Simulation summary

crystal & space group & theory & result \\
\hline
double perovskite Sr$_{2}$AlSbO$_{6}$ & - & r²SCAN & hole polaron level depth (ε$_{pol}$ − E$_{VBM}$) 1.17 eV; self-trapping energy E$_{ST}$ of a hole 0.245 eV \\
KPb$_{2}$(CO$_{3}$)$_{2}$F & P6$_{3}$/mmc, No. 194 & r2SCAN+rVV10 & hole polaron level depth (ε$_{pol}$ − E$_{VBM}$) 2.12 eV; self-trapping energy E$_{ST}$ of a hole 0.84 eV \\
Ca$_{2}$Ti$_{3}$O$_{8}$ & C2/m, No. 12 & r²SCAN & hole polaron level depth (ε$_{pol}$ − E$_{VBM}$) 2.05 eV; self-trapping energy E$_{ST}$ of a hole 0.71 eV \\
Rb2SiS3 & C2/m & r²SCAN & hole polaron level depth (ε$_{pol}$ − E$_{VBM}$) 1.38 eV; self-trapping energy E$_{ST}$ of a hole 0.46 eV \\
calcium orthotellurate & P2$_{1}$/c, No. 14 & r²SCAN & hole polaron level depth (ε$_{pol}$ − E$_{VBM}$) 1.92 eV; self-trapping energy E$_{ST}$ of a hole 0.731 eV \\
Sc$_{2}$GeO$_{5}$ & C2/c, No. 15 & r²SCAN & hole polaron level depth (ε$_{pol}$ − E$_{VBM}$) 2.48 eV; self-trapping energy E$_{ST}$ of a hole 1.067 eV \\
MgSn(BO3)2 & R-3 & r²SCAN & hole polaron level depth (ε$_{pol}$ − E$_{VBM}$) 1.92 eV; self-trapping energy E$_{ST}$ of a hole 0.70 eV \\
K3ErF6 & P21/c & r²SCAN & hole polaron level depth (ε$_{pol}$ − E$_{VBM}$) 5.26 eV; self-trapping energy E$_{ST}$ of a hole 2.18 eV; energy barrier for small-polaron hopping of holes 0.183 eV \\
PbTi$_{2}$O$_{6}$ & C2/m, No. 12 & r²SCAN & hole polaron level depth (ε$_{pol}$ − E$_{VBM}$) 1.59 eV; self-trapping energy E$_{ST}$ of a hole 0.37 eV \\
gamma-yttrium disilicate & P2$_{1}$/c, No. 14 & r²SCAN & hole polaron level depth (ε$_{pol}$ − E$_{VBM}$) 2.15 eV; self-trapping energy E$_{ST}$ of a hole 0.80 eV \\
Ruddlesden-Popper strontium orthotitanate & - & r²SCAN & hole polaron level depth (ε$_{pol}$ − E$_{VBM}$) 1.59 eV; self-trapping energy E$_{ST}$ of a hole 0.52 eV; STH level depth on oxygen 1.59 eV \\
LaGeS$_{3}$ & P2$_{1}$/c, No. 14 & r2SCAN+rVV10 & hole polaron level depth (ε$_{pol}$ − E$_{VBM}$) 0.68 eV; self-trapping energy E$_{ST}$ of a hole 0.13 eV \\
ferroelectric barium aluminate & - & r²SCAN & hole polaron level depth (ε$_{pol}$ − E$_{VBM}$) 2.19 eV; self-trapping energy E$_{ST}$ of a hole 0.841 eV \\
NaInSe$_{2}$ & R-3m, No. 166 & r²SCAN & hole polaron level depth (ε$_{pol}$ − E$_{VBM}$) 0.50 eV; self-trapping energy E$_{ST}$ of a hole 0.02 eV \\
Mg2GeO4 & Pnma & r²SCAN & hole polaron level depth (ε$_{pol}$ − E$_{VBM}$) 2.06 eV; self-trapping energy E$_{ST}$ of a hole 0.746 eV \\
AsPO$_{5}$ & P2$_{1}$2$_{1}$2$_{1}$, No. 19 & r²SCAN & hole polaron level depth (ε$_{pol}$ − E$_{VBM}$) 2.11 eV; self-trapping energy E$_{ST}$ of a hole 0.84 eV \\
Mg$_{3}$MoO$_{6}$ & R3, No. 146 & r²SCAN & hole polaron level depth (ε$_{pol}$ − E$_{VBM}$) 2.09 eV; self-trapping energy E$_{ST}$ of a hole 0.90 eV; STH level depth on oxygen 2.09 eV \\
Bi12SiO20 & I23 & r²SCAN & hole polaron level depth (ε$_{pol}$ − E$_{VBM}$) 0.80 eV; self-trapping energy E$_{ST}$ of a hole 0.212 eV \\
Hf$_{3}$SiO$_{8}$ & I-42m, No. 121 & r²SCAN & hole polaron level depth (ε$_{pol}$ − E$_{VBM}$) 1.86 eV; self-trapping energy E$_{ST}$ of a hole 0.667 eV \\
TbTaO4 & P2/c & r²SCAN & hole polaron level depth (ε$_{pol}$ − E$_{VBM}$) 1.83 eV; self-trapping energy E$_{ST}$ of a hole 0.49 eV \\
Al$_{17}$O$_{21}$N$_{3}$ & P1, No. 1 & r²SCAN & hole polaron level depth (ε$_{pol}$ − E$_{VBM}$) 2.59 eV; self-trapping energy E$_{ST}$ of a hole 1.181 eV \\
X2 phase yttrium orthosilicate & - & r²SCAN & hole polaron level depth (ε$_{pol}$ − E$_{VBM}$) 2.52 eV; self-trapping energy E$_{ST}$ of a hole 0.978 eV \\
Ca$_{2}$Sn$_{3}$O$_{8}$ & C2/m, No. 12 & r²SCAN & hole polaron level depth (ε$_{pol}$ − E$_{VBM}$) 1.94 eV; self-trapping energy E$_{ST}$ of a hole 0.838 eV \\
KNdO$_{2}$ & R-3m, No. 166 & r²SCAN & hole polaron level depth (ε$_{pol}$ − E$_{VBM}$) 1.98 eV; self-trapping energy E$_{ST}$ of a hole 0.549 eV \\
wollastonite-1A (calcium metasilicate) & - & r²SCAN & hole polaron level depth (ε$_{pol}$ − E$_{VBM}$) 2.56 eV; self-trapping energy E$_{ST}$ of a hole 1.133 eV \\
CIPS (CuInP2S6) & Cc & r2SCAN+rVV10 & hole polaron level depth (ε$_{pol}$ − E$_{VBM}$) 1.22 eV; self-trapping energy E$_{ST}$ of a hole 0.62 eV \\
Cs$_{2}$LiNbO$_{4}$ & Cmc2$_{1}$, No. 36 & r²SCAN & hole polaron level depth (ε$_{pol}$ − E$_{VBM}$) 1.43 eV; self-trapping energy E$_{ST}$ of a hole 0.58 eV \\
La2W3O12 & C2/c & r²SCAN & hole polaron level depth (ε$_{pol}$ − E$_{VBM}$) 2.75 eV; self-trapping energy E$_{ST}$ of a hole 0.98 eV \\
t-hafnium oxide & - & r²SCAN & hole polaron level depth (ε$_{pol}$ − E$_{VBM}$) 2.08 eV; self-trapping energy E$_{ST}$ of a hole 0.581 eV \\
Ba$_{2}$MoO$_{5}$ & P1, No. 1 & r²SCAN & hole polaron level depth (ε$_{pol}$ − E$_{VBM}$) 1.56 eV; self-trapping energy E$_{ST}$ of a hole 0.70 eV; STH level depth on oxygen 1.56 eV \\
lanthanum gallium garnet & Ia-3d, No. 230 & r²SCAN & hole polaron level depth (ε$_{pol}$ − E$_{VBM}$) 1.47 eV; self-trapping energy E$_{ST}$ of a hole 0.423 eV \\
Aurivillius-phase strontium bismuth niobate & Cmc2$_{1}$, No. 36 & r²SCAN & hole polaron level depth (ε$_{pol}$ − E$_{VBM}$) 1.68 eV; self-trapping energy E$_{ST}$ of a hole 0.55 eV \\